First-principles data

| crystal | symmetry | system | method | DOS within ~0.2 eV of E_F [states/eV per atom] |
|---|---|---|---|---|
| Mo3Ag | Cmmm | (010) facet, 6.5 Å thin film | r2SCAN+rVV10 | 0.852 |